Calculations on the vapor-phase conversion of Ti(CH3)Cl3 and SiH(CH3)3 into TiH(CH3)Cl2 and SiCl(CH3)3 by exchange of ligands with CCSD(T)//ωB97X-D3(BJ) (remark: not checked against measurements) yield a ΔH_rxn at 298 K of 83.0 kJ/mol.
Calculations on perovskite SrHfO3 with 2 substitutional Na_Sr and 1 V_O in 8 formula units (most stable configuration found, stress-free, Pm symmetry) with r2SCAN+rVV10 (remark: not checked against measurements) yield a fractional contribution of oxygen to the valence band edge of 0.95, a fractional contribution of hafnium to the conduction band edge of 0.56, a fractional contribution of oxygen to the conduction band edge of 0.27 and a fractional contribution of strontium to the conduction band edge of 0.17.
With r²SCAN, we obtain for interstitial oxygen near the GeO2/Ge(001) heterointerface (interface 1, 1.2 Å on the Ge side, 2 Ge coordination for charge 0, 2 Ge coordination for charge -2, E_F = E_V of Ge, μ referenced to O2 molecules) (remark: one site in one model; the defect moves or rebonds away from this site; not converged with the cell's size; not checked against measurements) a ΔH_f (q = 0) of -2.33 eV and a ΔH_f (q = -2) of -1.14 eV.
Calculations on interfacial Ti in the Ir(111)/N-TiN(111) coincidence interface (N-terminated TiN) (most stable interstitial site, solute density one per 1.02 nm², cells matched 16:13 at the surfaces, in-plane twist 13.9°, TiN strains 0.8% and 0.8%) with r²SCAN (remark: not checked against measurements; an idealized interface, with no sites tried inside the TiN) yield a segregation energy from substitutional solution in bulk iridium (negative when the solute is bound) of -1.37 eV.
With GGA-PBEsol, we obtain for As substituting for Si at the B20 CoSi(001)/N-terminated TiN(111) coincidence interface (one solute per 1.15 nm² of interface, lattice-matched at 6:15 surface cells with a 0° twist, mismatch strain of 1.5% and -2.4% taken up by TiN) (remark: not checked against measurements; an idealized interface, with no sites tried inside the TiN; the interface was relaxed in a higher electronic state) a ΔE_seg for the lowest-energy segregation site, bulk CoSi substitutional reference (negative = attractive) of -0.58 eV.
Calculations on fluorine at the Σ5 (310)[001] symmetric tilt grain boundary in fcc aluminum (on the most open Al site of the GB, 1 solute/1.01 nm²) with r²SCAN (remark: this method missed its lab check; the solute relaxes over 1 Å off that site) yield a segregation energy from its most stable form, off the lattice sites beside an empty Al site, in bulk Al (negative if bound) of -0.63 eV.
With transition-state theory on r2SCAN+rVV10, we obtain for the reaction Si-O + H2 → Si-H + H-O of one molecule with one Si-O bond in BSG dielectric containing four boron atoms per 15 silicon atoms (represented by Si30B8O72) (site selected as typical, Si–O distance 1.63 Å, first shell of 4 O for the attacked Si and 2 Si for the leaving O, Si–O–Si = 126°) (remark: not checked against measurements; the glass is a bond-switching model; no tunnelling or back reaction) a log10 prefactor (s⁻¹, incl. ZPE term, 900 °C) of 10.3.
With LAK on r2SCAN geometries, we obtain for an O atom (bonded to 1 In, 1 Ga and 1 Zn; to 1 In, 1 Ga and 2 Zn without the defect; 3.56 Å from the defect) at an O vacancy (charge +2; the missing O was bonded to 1 Ga and 3 Zn; nearest metals Zn at 2.1 Å, Zn at 2.3 Å, Ga at 2.9 Å, Zn at 2.9 Å and Zn at 3.4 Å) in amorphous 1:1:2 indium-gallium-zinc oxide (remark: such values missed their lab check; a learned potential made the glass) a ¹⁷O quadrupolar coupling constant C_Q of 5.73 MHz.
With harmonic transition-state theory on RPBE//rev-vdW-DF2, we obtain for *RhF6 → *RhF5 + *F on CO*-precovered Rh(111), 7.9 CO* nm⁻² (1.01 nm² surface supercell) (remark: any barrier to entering the layer is left out; may be too fast, as any rise to the separated fragments isn't counted) a log10 of the reactive sticking probability at 300 °C, assuming no blocking by the layer of 0.0.
With harmonic transition-state theory on r2SCAN+rVV10//rev-vdW-DF2, we obtain for dissociation of adsorbed SiF3I into SiF3* and I* on Si-terminated Mo5Si3(110) (remark: the same calculation in rev-vdW-DF2 missed its lab check on barriers) a log10 of the forward rate constant in s⁻¹ at 200 °C of 10.1, a log10 of the forward rate constant in s⁻¹ at 300 °C of 10.5, a log10 of the forward rate constant in s⁻¹ at 400 °C of 10.8, a log10(k_rev/s⁻¹) at 300 °C, per site at unit coverages of -5.6 and a log10 of the reaction probability per incident gas molecule at 300 °C of -2.3.
With r2SCAN on r2SCAN+rVV10 geometries, we obtain for 2H-WSe2 (P63/mmc) with Cl on 1.56% of the Se sites (5.0×10²⁰ cm⁻³) (bulk layered crystal, periodic array of neutral dopants, at the undoped r2SCAN+rVV10 lattice, no spin-orbit coupling) (remark: the same calculation in HSE06 missed its lab check) an optical effective mass for E ∥ c (pure host, rigid bands, equal electron count) of 0.527 m_e and a basal-plane (⊥ c) electron conductivity mass of the pristine host under equivalent rigid-band n-type doping of 0.583 m_e.
With RPBE//r2SCAN+rVV10, we obtain for the reaction SiHCl3(g) → SiHCl2* + Cl* (dissociative adsorption) at two top atoms that face each other across a trough (bare Si and bare Si) on otherwise hydrogen-terminated Si(110) surface (surface cell area 1.25 nm²) (remark: r2SCAN+rVV10 missed its lab check on barriers) an activation energy from the adsorbed state of 0.47 eV, a TS energy vs. separated reactants of 0.63 eV, a reverse activation barrier E_a(rev) of 1.94 eV and an overall activation energy, largest rise from any state to a later one of 0.63 eV.
Calculations on an N vacancy with added Cl (charge +2; 1.9 Å into the amorphous SiO2 from the interface; nearest its centre are Cl at 0.0 Å, Si at 2.1 Å and Si at 2.2 Å) in a stack of SiO2 on Si3N4 with PBEsol on HSE06 geometries (remark: atoms' shifts narrowly missed their lab check; one small model of the interface; atoms move off their sites) yield a Si 2p ΔBE due to the defect (initial state, single atom, r = 3.4 Å from the defect centre) of 1.33 eV, an O 1s ΔBE due to the defect (initial state, single atom, r = 3.4 Å from the defect centre) of 0.99 eV, a Si 2p ΔBE due to the defect (initial state, single atom, r = 3.5 Å from the defect centre) of 1.14 eV and a Si 2p ΔBE due to the defect (initial state, single atom, r = 3.6 Å from the defect centre) of 1.46 eV.
With r2SCAN on HSE06 geometries, we obtain for a zinc–fluorine defect pair (Zn(In)–F(i)) in bixbyite diindium trioxide [Ia-3] (charge -1, spin 1/2, on the In site with 6 O at a mean 2.18 Å, about C1 symmetry, nucleus: F with 2 In at 2.13 to 2.15 Å and 1 O at 2.34 Å, part of the defect, 2.34 Å from the atom with the most spin) (remark: in a test radical the isotropic part was over 25% off the all-electron value) an a_iso(¹⁹F) of 122 MHz and an anisotropic ¹⁹F hyperfine constant b (A∥ = a + 2b) of 119 MHz.
Calculations on a nitrogen–nitrogen defect pair (N(O)–N(O)) in hafnon (hafnium(IV) silicate) (charge +1, spin 1/2, about C1 symmetry, nucleus: Si with 3 O at 1.60 to 1.61 Å and 1 N at 1.78 Å, 1.78 Å from the atom with the most spin) with HSE (remark: a lower, rearranged state exists; the isotropic part lacks core polarization) yield a smallest-magnitude principal value of the ²⁹Si hyperfine tensor of 20.6 MHz, a middle principal silicon-29 HFC value by magnitude of 22.6 MHz and a largest-magnitude principal component of A(²⁹Si) of 22.8 MHz.
Calculations on an O atom (bonded to 1 In and 3 Zn; 2.90 Å from the defect) at an O vacancy (charge +2; the missing O was bonded to 1 In and 3 Zn; nearest metals Zn at 2.4 Å, In at 2.4 Å, Zn at 2.5 Å, Zn at 2.7 Å and Zn at 2.9 Å) in a-In-Zn-O (cation ratio In:Zn = 1:3) with LAK on r2SCAN geometries (remark: such values missed their lab check; a learned potential made the glass) yield a ¹⁷O quadrupolar coupling constant C_Q of 3.06 MHz.
With RPBE, we obtain for Ge diffusion in bulk Ru (remark: the same calculation in r2SCAN missed its lab check) an activation energy for diffusion (including any defect formation energy) of 4.16 eV.
Calculations on the band of the C-H stretch of CH bonded to two C and Ru (5 modes per cell) at the reacting site before the step O-Ru(C5H5)* + H2O + H2O → O-Ru(OH)* + CpH + H2O (earlier: RuCp2 binds at O-H and loses Cp as CpH) on alpha-cristobalite SiO2 (101) surface carrying 4.9 × 10¹⁴ single silanols/cm² (1.6 nm² supercell) with GGA-PBEsol (remark: such values missed their lab check in r2SCAN+rVV10) yield a mean harmonic wavenumber weighted by IR intensity of 3128 cm⁻¹.
With GGA-PBEsol, we obtain for an atomic I adsorbate on the (100)-oriented surface of cubic copper [Fm-3m] ((9 -1 1) vicinal without reconstruction, 11.4 Å wide terraces separated by steps running along [011], step-bound I with bonds to 2 edge Cu and 2 terrace Cu, I–I spacing 7.6 Å along the step) a vertical distance above the unrelaxed step edge of 1.95 Å, an in-plane offset Δx from the unrelaxed step edge in the step-down direction of -1.19 Å and a minimum I-Cu distance of 2.64 Å.
Calculations on a vacancy–hydrogen defect pair (v(Ga)–H(i)) in beta-gallium sesquioxide [C2/m] (Ga site with O coordination number 4 and average bond distance 1.84 Å, supercell moment 1 μB for charge -1, 0 μB for charge -2, metastable atomic arrangement for charge -2) with DD-r2SCAN (remark: such barriers missed their lab check, and real ones can be far lower) yield a ΔE_b for electron capture, q = -1 (classical, from potential energy curves along the configuration coordinate) of 0.23 eV and a Marcus-theory energy barrier to electron capture, initial charge -1 of 0.23 eV.
With LAK on r2SCAN geometries, we obtain for an O atom (bonded to 3 In; 3.27 Å from the defect) at interstitial H (charge +1; as a hydroxyl; nearest metals Zn at 2.5 Å, In at 2.6 Å, In at 2.6 Å, In at 3.0 Å and Zn at 3.2 Å) in a-In-Zn-O (cation ratio In:Zn = 5:1) (remark: such values missed their lab check; a learned potential made the glass) a ¹⁷O quadrupolar coupling constant C_Q of 3.78 MHz.
Calculations on an O atom (bonded to 2 Ga and 2 Zn; 3.19 Å from the defect) at interstitial H (charge -1; as a hydroxyl; nearest metals Zn at 2.2 Å, Zn at 2.4 Å, Zn at 2.4 Å, Zn at 2.4 Å and Zn at 2.7 Å) in a-Ga-Zn-O (cation ratio Ga:Zn = 1:2) with HSE06 on r2SCAN geometries (remark: such values missed their lab check; a learned potential made the glass; metals trap two of the electrons, and in HSE06 such forms are almost never as stable as charge +1; includes a lasting rearrangement of the glass; the sign means little, as η is near 1) yield a ¹⁷O quadrupolar coupling constant C_Q of -3.56 MHz.
With r2SCAN-D4//ωB97X-D3(BJ), we obtain for the bimolecular oxidative-addition reaction between PtCl2(CO)2(g) and PH3(g) producing PtH(PH2)Cl2(CO)2(g) (remark: the same calculation in ωB97M-V missed its lab check on activation energies) an activation enthalpy ΔH‡ at 298 K for the singlet pathway from isolated reactants of 128.5 kJ/mol.
Calculations on an In atom (neighbours O at 2.09, 2.13, 2.16 and 2.45 Å; H at 1.74 Å; nearest metal Zn at 3.29 Å; 1.74 Å from the defect) at interstitial H (charge -1; as H on metal; nearest metals In at 1.7 Å, Zn at 2.7 Å, Zn at 2.9 Å, Ga at 3.3 Å and Ga at 3.8 Å) in amorphous 2:3:1 indium-gallium-zinc oxide with r²SCAN (remark: such values missed their lab check, which had only other elements; a learned potential made the glass; usually not the lowest form at this charge; includes a lasting rearrangement of the glass) yield a ¹¹⁵In NMR quadrupolar coupling parameter C_Q of -391 MHz and an electric-field-gradient (EFG) asymmetry η of 0.19.